DFT results

We ran DFT-r2SCAN on a (11-20)-oriented surface of La3NiAlS7 (P6_3) (La-terminated, with La beneath, from the bulk band edges) and found that its ionization potential is 4.20 eV. When a neutral O-site vacancy in bismuth niobate (BiNbO4) (P-1) (Wyckoff position 2i (0.49, 0.1, 0.32), O-rich limit) is calculated with DFT-r2SCAN, the formation enthalpy is 4.09 eV. We ran DFT-r2SCAN on a substitutional S impurity at the P site neighboring a substitutional O impurity at the P site in zinc-blende gallium phosphide and found that its metastable (2+/+) thermodynamic transition level above the valence band edge is 0.78 eV. When a La-site vacancy in hexagonal lanthanum oxide is calculated with r2SCAN with HSE06 band edges (remark: further charges may be stable), the unpaired electron count at charge +3 is 0.00, the unpaired electron count at charge +2 is 1, the unpaired electron count at charge +1 is 0.00, the unpaired electron count at charge -1 is 0.00 and the unpaired electron count at charge -3 is 0.00.